Simulation summary

IrRhAs₆ [C2/m] by DFT (r2SCAN) -> average atomic basin volume of rhodium from Bader analysis 17.1 Å^3, average atomic basin volume of iridium from Bader analysis 19.4 Å^3, average atomic basin volume of arsenic from Bader analysis 19.4 Å^3
RaB₂O₄ [Pbcn] by DFT (r2SCAN) -> calculated minimum direct band gap 4.84 eV, calculated Eg (with SOC) 4.78 eV
CH6BeCl3P [Pc] by r2SCAN+rVV10 -> conduction-band effective mass 0.93 mₑ
LaInSnBi [Pmmm] by r2SCAN+rVV10 -> DOS at the Fermi level 0.47 per eV per atom
ZnAu₃Sr₄ [Pmm2] by DFT (r2SCAN) -> number of 5d electrons per gold atom in filled states 9.9, occupied Au 5d band center relative to the Fermi level -4.73 eV, number of 3d electrons per zinc atom in filled states 10, occupied Zn 3d band center relative to the Fermi level -7.48 eV
NiTi₃Hf₃Sb₂ [P6̄2m] by DFT (r2SCAN) -> DOS at the Fermi level 0.45 per eV per atom
Ti4Ir2Zn3 [C2/m] by DFT (r2SCAN) (remark: elastically unstable) -> density ρ 9.19 g/cm^3
Cu13Si2 [P-1] by DFT (r2SCAN) -> atomic volume 11.6 Å³ per atom
Bi₂Mn₂Ba₂O [P6₃/mmc] by r2SCAN+rVV10 -> linear pressure coefficient of Eg -14.1 meV/GPa, calculated hydrostatic deformation potential of the gap (dE_g/dlnV) 0.63 eV, calculated hydrostatic deformation potential of the lowest direct gap (dE/d ln V) -0.60 eV, logarithmic volume derivative of the magnetic moment 0.14, K 44.4 GPa
SnPd₂Mg [Fm3̄m] by DFT (r2SCAN) -> DOS at the Fermi level 0.33 per eV per atom
AlZn₂Cu₈ [Immm] by DFT (r2SCAN) -> average atomic basin volume of copper from Bader analysis 13.2 Å^3, average atomic basin volume of zinc from Bader analysis 13.7 Å^3, average atomic basin volume of aluminum from Bader analysis 6.5 Å^3
Ge2SiAs3 [C2/m] by r2SCAN+rVV10 shifted to the HSE06 gap -> n(589 nm) at 5° from the a axis 3.85, index of refraction for b-polarized light (589 nm) 4.03, refractive index at 589 nm for light polarized nearly perpendicular to the ab plane 4.21